Calculated properties

single Ti adatom on bare TiN(111), ending in Ti; transition-state theory on RPBE with rev-vdW-DF2's prefactor (remark: the same calculation in r2SCAN+rVV10 missed its lab check on barriers; the program warned about an electronic state; the slab's magnetism may be an artefact; only a scale, as the barrier is under 3 kT); adatom hop rate per path along the easy diffusion direction at 250 °C: 2.6e+11 s⁻¹; adatom hop rate per path along the easy diffusion direction at 400 °C: 4.3e+11 s⁻¹
isolated Ta adatom on Pt(111) under 1.5% biaxial compressive strain; transition-state theory on RPBE with r²SCAN+rVV10's prefactor (remark: not checked against measurements); adatom hop rate per path along the easy diffusion direction at 25 °C: 8.8e+09 s⁻¹; adatom hop rate per path along the easy diffusion direction at 100 °C: 2.9e+10 s⁻¹; adatom hop rate per path along the easy diffusion direction at 250 °C: 1.1e+11 s⁻¹
single cobalt adatom on Ta(110) whose surface layer is a quarter Cu; transition-state theory on PBEsol with r²SCAN+rVV10's prefactor (remark: not checked against measurements; the adatom is metastable, as it's lower once it enters or rearranges the surface; functionals disagree on its spin; the added element's arrangement is assumed); adatom hop rate per path along the easy diffusion direction at 25 °C: 0.015 s⁻¹; adatom hop rate per path along the easy diffusion direction at 100 °C: 12 s⁻¹; adatom hop rate per path along the easy diffusion direction at 250 °C: 27000 s⁻¹; adatom hop rate per path along the easy diffusion direction at 400 °C: 1.9e+06 s⁻¹
a single Ru adatom on Ru(0001) with a quarter monolayer of I; transition-state theory on PBEsol with r²SCAN+rVV10's prefactor (remark: not checked against measurements; functionals disagree on its spin; the added element's arrangement is assumed); adatom hop rate per path along the easy diffusion direction at 25 °C: 160000 s⁻¹; adatom hop rate per path along the easy diffusion direction at 100 °C: 4.6e+06 s⁻¹; adatom hop rate per path along the easy diffusion direction at 250 °C: 2e+08 s⁻¹; adatom hop rate per path along the easy diffusion direction at 400 °C: 1.7e+09 s⁻¹
single adsorbed silver atom on (111)-oriented aluminum strained 1.5% in biaxial tension; transition-state theory on RPBE with r²SCAN+rVV10's prefactor (remark: not checked against measurements; only a scale, as the barrier is under 3 kT); adatom hop rate per path along the easy diffusion direction at 25 °C: 8.4e+10 s⁻¹; adatom hop rate per path along the easy diffusion direction at 100 °C: 1.5e+11 s⁻¹; adatom hop rate per path along the easy diffusion direction at 250 °C: 2.8e+11 s⁻¹; adatom hop rate per path along the easy diffusion direction at 400 °C: 4.1e+11 s⁻¹
isolated Cr_ad on Cl:Si(100)-(2×1) (one Si–Cl bond per dimer atom); transition-state theory on PBEsol with r²SCAN+rVV10's prefactor (remark: the same calculation in r2SCAN+rVV10 missed its lab check on barriers; the adatom is metastable, as it's lower once it enters or rearranges the surface); adatom hop rate per path along the easy diffusion direction at 25 °C: 6.3e+09 s⁻¹; adatom hop rate per path along the easy diffusion direction at 100 °C: 1.7e+10 s⁻¹
a single Ti adatom on Re(0001); transition-state theory on PBEsol with r²SCAN+rVV10's prefactor (remark: the same calculation in r2SCAN+rVV10 missed its lab check on barriers); adatom hop rate per path along the easy diffusion direction at 25 °C: 8.2e+08 s⁻¹; adatom hop rate per path along the easy diffusion direction at 100 °C: 4e+09 s⁻¹; adatom hop rate per path along the easy diffusion direction at 250 °C: 2.5e+10 s⁻¹; adatom hop rate per path along the easy diffusion direction at 400 °C: 6.7e+10 s⁻¹
a single Ni adatom on W(110) under 3% of biaxial compression; transition-state theory on PBEsol with r²SCAN+rVV10's prefactor (remark: not checked against measurements); adatom hop rate per path along the easy diffusion direction at 25 °C: 3200 s⁻¹; adatom hop rate per path along the easy diffusion direction at 100 °C: 170000 s⁻¹; adatom hop rate per path along the easy diffusion direction at 250 °C: 1.7e+07 s⁻¹; adatom hop rate per path along the easy diffusion direction at 400 °C: 2.1e+08 s⁻¹
isolated Mo adatom on Ag(111) under 3% biaxial compressive strain; transition-state theory on r²SCAN+rVV10 (remark: not checked against measurements; only a scale, as the barrier is under 3 kT); adatom hop rate per path along the easy diffusion direction at 25 °C: 4.5e+11 s⁻¹; adatom hop rate per path along the easy diffusion direction at 100 °C: 5.4e+11 s⁻¹; adatom hop rate per path along the easy diffusion direction at 250 °C: 6.6e+11 s⁻¹; adatom hop rate per path along the easy diffusion direction at 400 °C: 7.4e+11 s⁻¹
isolated W atom adsorbed on the basal plane of single-layer 1T-HfSe2; transition-state theory on r²SCAN+rVV10 (remark: this method missed its lab check on barriers; the prefactor is assumed, and may be tenfold off); adatom hop rate per path along the easy diffusion direction at 25 °C: 1.4e-05 s⁻¹; adatom hop rate per path along the easy diffusion direction at 100 °C: 0.062 s⁻¹; adatom hop rate per path along the easy diffusion direction at 250 °C: 960 s⁻¹; adatom hop rate per path along the easy diffusion direction at 400 °C: 210000 s⁻¹
one V adatom on pristine θ-TaN(0001) with Ta termination; transition-state theory on rev-vdW-DF2 (remark: the same calculation in r2SCAN+rVV10 missed its lab check on barriers; only a scale, as the barrier is under 3 kT); adatom hop rate per path along the easy diffusion direction at 250 °C: 1.3e+11 s⁻¹; adatom hop rate per path along the easy diffusion direction at 400 °C: 2.3e+11 s⁻¹
a single W adatom on Au(111) under 3% of biaxial compression; transition-state theory on PBEsol with r²SCAN+rVV10's prefactor (remark: not checked against measurements; the adatom is metastable, as it's lower once it enters or rearranges the surface); adatom hop rate per path along the easy diffusion direction at 25 °C: 4.9e+10 s⁻¹